{"compound": "Y4Cu2ZnGa", "space_group": "R-3m", "system": "neutral Ga-on-Y antisite (next to 4 Cu, 1 Ga and 3 Zn), 32-site supercell, all Δμ = 0 relative to the elemental phases", "method": "SG4", "remark": "doubtful: it includes the strain energy of another functional's geometry", "defect formation energy [eV]": 0.7}
{"compound": "Pt7Ag5", "space_group": "P2/m", "system": "neutral Pt monovacancy (next to 7 Ag and 5 Pt), supercell of 24 atoms, under platinum-rich conditions", "method": "PET-OMat-S (machine-learned potential)", "defect formation energy [eV]": 0.9}
{"compound": "Mg2RuGa3", "space_group": "R-3m", "system": "neutral Ga-on-Ru antisite, 24-site supercell, all Δμ = 0 relative to the elemental phases", "method": "optB88-vdW", "defect formation energy [eV]": 2.0}
{"compound": "ScPtAg", "space_group": "P4/nmm", "system": "neutral Sc monovacancy, 24-site supercell, all Δμ = 0 relative to the elemental phases", "method": "DFT-PBEsol", "defect formation energy [eV]": 4.0}
{"compound": "ScIrCoB2", "space_group": "I-4m2", "system": "neutral Co monovacancy, 25-site supercell, all Δμ = 0 relative to the elemental phases", "method": "MACE-MPA-0 (machine-learned potential)", "defect formation energy [eV]": 1.5}
{"compound": "La9ScSn2", "space_group": "P4/mmm", "system": "neutral Sn monovacancy, 24-site supercell, all Δμ = 0 relative to the elemental phases", "method": "PET-OMat-S (machine-learned potential)", "defect formation energy [eV]": 3.2}
{"compound": "PdAu2In", "space_group": "I-4m2", "system": "neutral Pd-on-In antisite, 32-atom cell, from the pure elements", "method": "PET-MAD-S 1.6 (machine-learned potential)", "defect formation energy [eV]": 0.6}
{"compound": "Mn6FeGaN2", "space_group": "Fm-3m", "system": "neutral Ga monovacancy, 40-site supercell, all Δμ = 0 relative to the elemental phases", "method": "PET-OMat-S (machine-learned potential)", "defect formation energy [eV]": 2.1}
{"compound": "Nb3WAl2C2", "space_group": "P3m1", "system": "neutral W self-interstitial, 32-site supercell, all Δμ = 0 relative to the elemental phases", "method": "DFT-PBEsol", "defect formation energy [eV]": 3.4}
{"compound": "TiNbSi2As2", "space_group": "P4mm", "system": "neutral As vacancy (next to 4 As, 4 Nb and 1 Ti), 24-atom cell, from the pure elements", "method": "TM", "remark": "doubtful: it includes the strain energy of another functional's geometry", "defect formation energy [eV]": 3.4}
{"compound": "BaSi6", "space_group": "Cmcm", "system": "neutral B interstitial defect, supercell of 28 atoms, under silicon-rich conditions", "method": "r2SCAN+SOC", "defect formation energy [eV]": 1.7}
{"compound": "InAl6P4As3", "space_group": "R3m", "system": "neutral As-on-Al antisite (site 3 of 6), 42-site supercell, all Δμ = 0 relative to the elemental phases", "method": "PET-OMAD-S (machine-learned potential)", "defect formation energy [eV]": 2.3}